Computed values

formula & case & functional & remark & ΔE_ads for the molecularly adsorbed state (negative = stable) [eV] \\
\hline
methylated amorphous SiO2 (a model of SiOCH), with 2.8 Si-CH3 and 1.4 OH per nm² & tricarbonyl(1,3-cyclohexadiene)ruthenium adsorbed on a full inhibitor layer of acetic acid (bound by AcOH + OH* → C2H3O2* + H2O; 0.7 per nm²), 1.45 nm² cell & HSE06-D3(BJ)//r2SCAN+rVV10 & not checked against measurements; one patch of a glass that a learned potential made; the slab may have a lower form & -0.66 \\
clean (0001) surface of ruthenium & bis(diethylamino)silane adsorbed on a full inhibitor layer of (dimethylamino)trimethylsilane (bound by SiMe3(NMe2) → SiC5H14N* + ½ H2; 1.9 per nm²), less one molecule per cell,, cell footprint 1.57 nm² & rev-vdW-DF2//r2SCAN+rVV10 & not checked against measurements; the inhibitors move aside, over an unknown barrier & -3.29 \\
clean (110) surface of tungsten & tricarbonyl(trimethylenemethane)ruthenium adsorbed on a full inhibitor layer of (dimethylamino)trimethylsilane (bound by SiMe3(NMe2) → SiC5H14N* + ½ H2; 2.0 per nm²), less one molecule per cell,, cell footprint 1.48 nm² & optB88-vdW//r2SCAN+rVV10 & not checked against measurements & -4.59 \\
pristine (100) surface of TiN & TiCl4 adsorbed on a full inhibitor layer of acetic acid (bound by AcOH → C2H3O2* + ½ H2; 5.6 per nm²), cell footprint 1.78 nm² & optB88-vdW//r2SCAN+rVV10 & not checked against measurements; the adsorbed precursor is ionized, so this holds only at about one per cell & -0.75 \\
amorphous Si3N4 film surface with NH2 and NH site densities of 4.3 and 4.3 nm⁻², respectively & tricarbonyl(trimethylenemethane)ruthenium adsorbed on a full inhibitor layer of butyltrihydroxysilane (bound by Si(nBu)(OH)3 + NH2* → SiC4H11O3* + NH3; 3.4 per nm²), cell footprint 1.16 nm² & rev-vdW-DF2//r2SCAN+rVV10 & not checked against measurements; one patch of a glass that a learned potential made; the slab has a lower form & -0.47 \\
amorphous Al2O3 with 7.2 OH per nm² & tetrakis(dimethylamido)titanium adsorbed, 1.11 nm² cell & optB88-vdW//r2SCAN+rVV10 & not checked against measurements; one patch of a glass that a learned potential made; the slab has a lower form & -1.73 \\
clean (110) surface of molybdenum & MoCl5 adsorbed on a full inhibitor layer of ethanol (bound by EtOH → C2H5O* + ½ H2; 5.9 per nm²), cell footprint 1.54 nm² & rev-vdW-DF2//r2SCAN+rVV10 & not checked against measurements; the adsorbed precursor is ionized, so this holds only at about one per cell & -2.12 \\
clean (111) surface of copper & HfI4 adsorbed, cell footprint 0.88 nm² & RPBE//r2SCAN+rVV10 & not checked against measurements & 0.05 \\